Calculated properties

Zn2Pb2SeS3 (Pm) by r2SCAN => ΔH_f -0.7 eV per atom
WMoIrCu (Pmmm, No. 47) by r2SCAN => average volume per atom 14 A^3/atom
Sn2PbSi (R3m, No. 160) by MS1 => electronic DOS in a window of about ±0.2 eV centered on the Fermi energy 0.129 states/eV per atom
TaMo3Se7Te (P3m1, No. 156), at 4.5 GPa by r²SCAN+rVV10 => average volume per atom 20 A^3/atom
LaIrGe (P-6m2, No. 187) by PBEsol => lowest Γ-point phonon frequency excluding acoustic modes (imaginary reported as negative) 80.81 1/cm
β-Al2TiO5 (Cmcm) by HISS => theoretical energy gap 5.6 eV
Zr3PdPt2Zn3In3 (Imm2), at 20 GPa by optB88-vdW => electronic DOS in a window of about ±0.4 eV centered on the Fermi energy 0.338 states/eV per atom
Sn2BiSbSe5 (R3m, No. 160) by LDA => ΔH_f -0.3 eV per atom
ordered InGaGeTe1.5Se1.5 (Amm2, No. 38) by HISS => electronic DOS in a window of about ±0.4 eV centered on the Fermi energy 0.243 states/eV per atom
TiCrRu2Ir4 (P4/mmm, No. 123) by r2SCAN => density ρ 16.12 g/cm³, mean distance to the closest neighbouring atom 2.657 angstrom, a 5.390 angstrom, cell parameter along the c axis 3.797 angstrom, mean nearest-neighbour (NN) distance of iridium for a coordination number of 12 2.692 angstrom, mean nearest-neighbour (NN) distance of ruthenium for a coordination number of 12 2.692 angstrom
BaZnGa (P6_3/mmc, No. 194) by PET-OMat-S (machine-learned potential) => bulk modulus 32 GPa
ordered Cd0.5Zn0.5Sn0.5Ge0.5O2 (Pm, No. 6), +1.5% shear strain between [010] and [001] by r2SCAN => energy difference ΔE with respect to the unstrained lattice 0.210 meV/atom, shear stress component 0.307 GPa
ordered Mg0.5Zn0.5S0.75Te0.25 (Amm2, No. 38), -3.6% uniaxial strain along [010], other dimensions held by MACE-MPA-0 (machine-learned potential) => energy difference ΔE with respect to the unstrained lattice 9.143 meV/atom, axial stress under uniaxial loading (tensile positive) -3.478 GPa
TiPtRhZn (I-4m2, No. 119), on the lattice of TiPtNiZn by PBEsol => ρλ along the c-axis 5.426 10⁻¹⁶ Ω m²
BaMgCu (P-6m2, No. 187) by LDA => electronic DOS in a window of about ±0.2 eV centered on the Fermi energy 0.646 states/eV per atom, mean Fermi velocity ⟨v_F⟩ 5.151 10⁵ m/s
Ti3Ta3C4Si2 (P3m1, No. 156) by HSE06 => theoretical energy gap 0.0 eV
Rb2KTcO4 (I-4, No. 82) by LDA => theoretical direct gap E_g,dir 1.226 eV
ordered Al0.5In0.5Te0.5S2.5 (P1, No. 1), on the lattice of InGaTeS5 by r2SCAN (remark: without LO-TO splitting) => top zone-centre optical mode 486 1/cm
CsSnH (Ama2), +1.5% shear strain between [010] and [100] by HSE06 => theoretical direct gap E_g,dir 1.129 eV, energy difference ΔE with respect to the unstrained lattice 0.063 meV/atom, shear stress component 0.040 GPa
ScInSe2 (P63/mmc), -1% biaxial strain in the (0001) plane by GW (G0W0 from HSE06) => theoretical energy gap 0.5 eV
HfZr2Ir6Pt3 (C2/m, No. 12) by SCAN+rVV10 => electronic DOS in a window of about ±0.4 eV centered on the Fermi energy 0.395 states/eV per atom, ΔH_mix relative to ZrIr2Pt (P4/mmm) and HfIr2Pt (P4/mmm) 0.852 meV/atom
MgZn2S3 (R3m, No. 160), on the lattice of CdZn2S3 by HSE06+BSE => 589 nm refractive index with excitonic contributions included 2.439
L12 CrNi3 (Pm-3m), +2% uniaxial strain along [001], other dimensions held by HSE06 (remark: doubtful; without LO-TO splitting) => top zone-centre optical mode 290 1/cm
AgPN2 (I-42d, No. 122), at 8 GPa by PBEsol => lowest Γ-point phonon frequency excluding acoustic modes (imaginary reported as negative) 99.37 1/cm, mean clamped-ion dielectric constant 6.184, n_∞ (orientational average) 2.487, refractive index difference n_e − n_o -0.075
WCu (P4/mmm, No. 123), on the lattice of WIr by PBEsol => ab-plane electron-phonon resistivity at 300 K 18.35 μΩ cm, phonon-limited resistivity along the c axis at 300 K 35.15 μΩ cm, e-ph coupling constant 0.898, electronic MFP λ_e (T = 300 K) 4.561 nm
Ba2CdWO6 (I4/m, No. 87), at 6 GPa by PET-MAD-S 1.6 (machine-learned potential) => average volume per atom 14 A^3/atom
CaSnTe2 (P4/mmm, No. 123), -4.5% biaxial strain in the (001) plane by PET-OMat-S (machine-learned potential) => energy difference ΔE with respect to the unstrained lattice 50.29 meV/atom, direction-averaged in-plane stress σ_ip (positive for tension) -6.109 GPa
ordered Ba0.2Sr0.8Te (C2/m, No. 12) by r2SCAN => S-wave velocity of the polycrystalline material 2.104 km s⁻¹, Debye temperature from elastic constants 204.9 K
ordered Pt4PdZn0.5Hg0.5 (I4/mmm, No. 139), on the lattice of Pt8Ni2ZnHg by vdW-DF2 => electronic DOS in a window of about ±0.4 eV centered on the Fermi energy 1.244 states/eV per atom
ordered Mg0.5Zn0.5Se (I-42d, No. 122) by PBEsol => polycrystalline longitudinal sound velocity 4.414 km s⁻¹, S-wave velocity of the polycrystalline material 2.171 km s⁻¹, Debye temperature from elastic constants 251.0 K
SnPbSi2O8 (Cmm2, No. 35) by r2SCAN => lowest Γ-point phonon frequency excluding acoustic modes (imaginary reported as negative) 108.0 1/cm
Sr3Ga2S6 (I4/mmm, No. 139) by PBEsol => bulk modulus 57 GPa